Task: estimate the hybrid DFT (HSE06) result for Fe on Ga's site next to Li on Ga's site in wurtzite GaN (space group P63mc) (charge -1, spin 3, about Cs symmetry, nucleus: Ga with 4 N at 1.94 to 1.95 Å, 3.21 Å from the atom with the most spin, mean of 2 alike) (remark: a state with opposed spins is lower; not HSE06's ground state).
Answer: quadrupole coupling eQVzz/h of ⁶⁹Ga -2.10 MHz, field-gradient asymmetry η 0.32, net spin on the atom (in its Voronoi cell) 0.008 electrons, net s spin on the atom (in its PAW sphere) 0.002 electrons, net p spin on the atom (in its PAW sphere) 0.004 electrons and net d spin on the atom (in its PAW sphere) 0.004 electrons

Task: estimate the r²SCAN+rVV10//rev-vdW-DF2 result for cyclo[CH2CH2CH2CH2CH2] adsorbate on the Al-terminated (100) surface of NiAl (remark: the same calculation in rev-vdW-DF2 missed its lab check on binding energies).
Answer: harmonic free energy of adsorption at 10 Pa (200 °C) 0.72 eV, harmonic free energy of adsorption at 10 Pa (300 °C) 0.95 eV and harmonic free energy of adsorption at 10 Pa (400 °C) 1.17 eV